[DFT-PBEsol] rutile (TiO₂)_16 cell with B occupying 3 of the Ti sites and 1 of the interstitial sites, lowest arrangement found, stress-free, space group P1 (remark: not checked against measurements; the rutile cell can't hold a distortion that may lower it): minimum Γ-point optical phonon wavenumber (49-atom cell, without LO/TO splitting) = 57 1/cm, frequency of the hardest optical Γ mode in the 49-atom cell with no LO-TO correction = 1258 1/cm
[DFT-PBEsol] BaZrO₃ perovskite (1 Zr_Ba + 1 Ba vacancy per 8 f.u.), lowest arrangement found, stress-free, space group Pmm2 (remark: not checked against measurements): minimum Γ-point optical phonon wavenumber (39-atom cell, without LO/TO splitting) = 62 1/cm, frequency of the hardest optical Γ mode in the 39-atom cell with no LO-TO correction = 784 1/cm
[DFT-PBEsol] Be-doped rock-salt SrO (2 Be replacing Sr in 16 formula units), one quasi-random cell, stress-free, space group P-1 (remark: not checked against measurements): minimum Γ-point optical phonon wavenumber (32-atom cell, without LO/TO splitting) = 73 1/cm, frequency of the hardest optical Γ mode in the 32-atom cell with no LO-TO correction = 814 1/cm